At the MGGAC level, Ga2Al4PNAs4 in Cm shows a computed bandgap energy of 1.31 eV.
At the PET-OMAD-S (machine-learned potential) level, Li3Zn in No. 139 (in the Pd3Zn lattice) (remark: without LO-TO splitting) shows a highest optical phonon frequency at Γ of 434 1/cm.
At the SCAN+rVV10 level, Ga5InSb6 in No. 156 shows a computed bandgap energy of 0.00 eV.
At the PBEsol level, N2TiZr in No. 166 shows a resistivity–mean free path product in the basal plane of 7.252 10⁻¹⁶ Ω m², a ρ × λ parallel to the c axis of 6.578 10⁻¹⁶ Ω m² and an energy difference ΔE with respect to the P-6m2 phase of -83.96 meV per atom.